First-principles data

ZrHfSeS3O2, 2D sheet, ε_biax = +1% in plane / DFT-LDA (remark: doubtful) / electron affinity 4.3 eV
GeSb2S4, 2D sheet / HSE06@PBE (remark: doubtful) / electron affinity 5.7 eV
ZrS2 (zirconium disulfide), 2D sheet, +1.5% uniaxial strain along the shortest lattice vector, other dimensions fixed / DFT-LDA / electron affinity 5.5 eV
H2FeO2, 2D sheet, ε_biax = +1% in plane / r2SCAN+rVV10 / electron affinity 1.1 eV
BiSb3Te6, sheet, +0.5% biaxial strain in its plane / DFT (PBEsol) / electron affinity 4.4 eV
SnSSe, 2D sheet / DFT (PBEsol) (remark: doubtful) / electron affinity 5.1 eV
MgSn2O3, sheet, +1% uniaxial strain along a shortest lattice vector / DFT (r2SCAN) / electron affinity 2.5 eV
CoBr2 (cobalt(II) bromide), 2D sheet, uniaxial Δa/a0 = +1.6%, with a the shortest lattice vector / revPBE / electron affinity 5.5 eV
InS (indium monosulfide), 2D sheet / DFT (PBEsol) / electron affinity 4.8 eV
GeTaVS6, 2D sheet, +3% in-plane uniaxial strain perpendicular to the shortest lattice vector / DFT (PBE) / electron affinity 5.5 eV
NaBiCl4 (sodium tetrachlorobismuthate), 2D sheet / HSE06@PBE / electron affinity 4.4 eV
PdPtSe2S2, 2D sheet / PBEsol+SOC (remark: doubtful) / electron affinity 4.5 eV
WSSe, 2D sheet / HSE06@PBE (remark: doubtful) / electron affinity 3.6 eV
NiO2 (nickel dioxide), 2D sheet / DFT (PBEsol) / electron affinity 6.8 eV
BeSiCSe, 2D sheet, with the lattice vectors of BeSiCTe / DFT (PBE) (remark: doubtful) / electron affinity 4.5 eV
ZrSnS4, sheet / DFT (PBEsol) / electron affinity 6.4 eV
AlN (aluminum nitride), 2D sheet / SCAN / electron affinity 2.1 eV
As2Te3 (arsenic telluride), 2D sheet, uniaxial Δa/a0 = -1.5%, with a the shortest lattice vector / PBEsol+D3(BJ) / electron affinity 4.0 eV
SiV2MoO10, 2D sheet, +0.75% in-plane uniaxial strain perpendicular to the shortest lattice vector / DFT-LDA / electron affinity 6.6 eV
MoSSe, 2D sheet / DFT (PBE) (remark: doubtful) / electron affinity 4.4 eV
BiSbSeTe2, 2D sheet, ε_biax = -3% in plane / DFT (PBE) (remark: doubtful) / electron affinity 4.1 eV
GeTe (germanium telluride), 2D sheet / DFT (PBE) / electron affinity 3.4 eV
Sb2S3 (antimony trisulfide), 2D sheet / DFT (PBE) / electron affinity 4.3 eV
SnHf2S3Se3, 2D sheet, ε_biax = -1.5% in plane / HSE06@PBE / electron affinity 5.1 eV
HfZrS4, sheet, +3% uniaxial strain in its plane, at right angles to a shortest lattice vector / PBE+SOC / electron affinity 5.2 eV
Zr3Cl4F2, 2D sheet, -1.5% in-plane uniaxial strain perpendicular to the shortest lattice vector / DFT (PBEsol) / electron affinity 3.0 eV
In2SeS, 2D sheet, ε_biax = +2% in plane / LAK (remark: doubtful) / electron affinity 4.6 eV
NbReS2Te2, 2D sheet, ε_biax = +1.2% in plane / DFT (r2SCAN) (remark: doubtful) / electron affinity 3.7 eV
CdI2, sheet / DFT (PBE) / electron affinity 3.9 eV
GeBiSbSe4, sheet / DFT (PBE) / electron affinity 4.8 eV
BiI3 (bismuth triiodide), 2D sheet / SCAN / electron affinity 4.1 eV
SnGeBi4Te8, 2D sheet, +2% in-plane uniaxial strain perpendicular to the shortest lattice vector / DFT (PBEsol) (remark: doubtful) / electron affinity 5.0 eV